Computed values

| compound | space group | system | theory | result |
|---|---|---|---|---|
| monoclinic TmPtScO$_5$ | Cm | - | DFT-r2SCAN | formation enthalpy -2.73 eV per atom |
| trigonal La$_4$O$_5$ | P-3m1 | - | r2SCAN+rVV10 | net spin moment 0.00 μB per atom |
| antiperovskite MgCo3C | Pm-3m | - | DFT-PBEsol | bulk modulus 219 GPa |
| monoclinic In$_2$NbO$_3$ | P2$_1$ | - | DFT-r2SCAN | formation enthalpy -1.92 eV per atom |
| Co6BeSi12 | Cm | - | DFT-r2SCAN | average volume per atom 12.0 Å3/atom |
| B2O3 | P1 | - | DFT-HSE06 | calculated smallest direct gap 8.47 eV |
| TaGaC | P4/nmm | - | DFT-r2SCAN | formation enthalpy -0.22 eV per atom |
| rhombohedral Li$_2$CaTi$_3$Sb$_2$Te$_3$ | R3m | - | DFT-r2SCAN | net spin moment 0.00 μB per atom |
| tetragonal Co$_2$Sn$_2$Ge | P-4c2 | - | DFT-r2SCAN | maximum local magnetic moment 1.13 μ_B; saturation magnetization 0.27 T; absolute DOS spin polarization at E$_F$ 23 %; FM stabilisation energy against the most favourable competing order 52 meV per magnetic atom |
| LiMgH3 | R3c | (01-12) surface | DFT-r2SCAN | surface formation energy 0.73 J/m2 |
| tetragonal Ta$_2$Ni$_4$Ir$_3$Se | I-4m2 | - | r2SCAN+rVV10 | formation enthalpy -0.50 eV per atom |
| tetragonal PtIr$_2$O$_6$ | P4$_2$/mnm | - | DFT-r2SCAN | absolute DOS spin polarization at E$_F$ 17 % |
| trigonal Cr$_2$SnBi$_4$ | P-3m1 | - | r2SCAN+rVV10 | average volume per atom 28.6 Å3/atom |
| Mo2SiO5 | R-3c | - | DFT-r2SCAN | density 5.24 g/cm^3; ΔE vs. competing phases 40 meV/atom; atomisation energy per atom 6.05 eV per atom |
| tetragonal VNiSi$_2$ | I4/mmm | - | DFT-r2SCAN | maximum local magnetic moment 0.42 μ_B; saturation magnetization 0.18 T; absolute DOS spin polarization at E$_F$ 72 %; FM stabilisation energy against the most favourable competing order 12 meV per magnetic atom |
| CsLiGe2 | Fd-3m | start: HSE06 | G0W0@HSE06 | lowest direct QP gap from one-shot GW starting from HSE06 1.49 eV; difference between the lowest direct and fundamental band gaps (E$_{dir}$ − E$_g$) from G₀W₀ on top of HSE06 0.00 eV |